Simulation summary

* K2Ag2TiSe4 [No. 21], neutral Ti monovacancy (V_Ti), supercell size: 36 atoms: DD-RSH-CAM (remark: doubtful: the moment doesn't fit the electron count, so bands are partly filled on this k-mesh) theoretical largest E_g near the Fermi energy 1.474 eV, theoretical occupied-unoccupied gap 0.000 eV, total magnetic moment per cell 3.5 Bohr magnetons, highest spin moment of any atom 0.467 Bohr magnetons
* CsVN2 [No. 227], vanadium-site Nb (Nb_V), 1 in every 8 substituted: HSE06 hybrid DFT theoretical largest E_g near the Fermi energy 1.380 eV, theoretical occupied-unoccupied gap 1.380 eV